{"compound": "amorphous O-Al (40 at.% Al, balance O)", "system": "interstitial Au atom, site-to-site average", "method": "HSE", "remark": "this method failed its lab check; a learned potential made the glass", "effective correlation energy U (charge +2) [eV]": -0.10, "effective correlation energy U (charge +1) [eV]": 2.76, "effective correlation energy U (charge 0) [eV]": -0.47}
{"compound": "amorphous HfO2", "system": "interstitial O, mean over sites", "method": "HSE", "remark": "this method failed its lab check; a learned potential made the glass", "effective correlation energy U (charge 0) [eV]": 1.19, "effective correlation energy U (charge -1) [eV]": -0.69}
{"compound": "amorphous Si3N4", "system": "Pb on Si's site, mean over sites", "method": "HSE", "remark": "this method failed its lab check in oxides; a learned potential made the glass; only 3 of 6 sites gave a value", "effective correlation energy U (charge -1) [eV]": 0.20}
{"compound": "amorphous Si-N-O (40 at.% N and 20 at.% O, balance Si)", "system": "Si-site Sb, site-to-site average", "method": "HSE", "remark": "this method failed its lab check in oxides; a learned potential made the glass", "effective correlation energy U (charge 0) [eV]": 0.43}